Calculated properties

palmierite-type Nb2Ba3O8
functional: r²SCAN
me*: 0.45 m0

Ruddlesden-Popper ZrBa2O4 [I4/mmm], shear strain of +3% between the [001] and [100] directions
functional: r²SCAN
remark: doubtful
me*: 0.56 m0

CsGeF3 [R3c]
functional: LAK
remark: doubtful
me*: 1.04 m0

Sr6N2BiAs [Fm-3m]
functional: r²SCAN
me*: 0.25 m0

HfSnO4 [P-4m2], at 9 GPa
functional: r²SCAN
me*: 0.33 m0

Zn4MgS3Se2 [R3m]
functional: GGA-PBEsol
me*: 0.15 m0

Zr2SrBaO6 [I-42m]
functional: DFT-LDA
me*: 0.71 m0

BiMnRbCl6 [P312]
functional: r²SCAN
me*: 1.22 m0

CdK2SiTe4 [Fmm2], (010) in-plane biaxial strain of +2.25%, no out-of-plane cell relaxation
functional: GGA-PBEsol
remark: doubtful
me*: 0.50 m0

BeCs2Si [Cmcm]
functional: GGA-PBEsol
me*: 0.58 m0

LiCd2GaS4 [I-4], +4.5% biaxial strain in the (001) plane, other dimensions held
functional: mBEEF
me*: 0.25 m0

GaScCl6 [C2]
functional: GGA-PBEsol
remark: doubtful
me*: 1.42 m0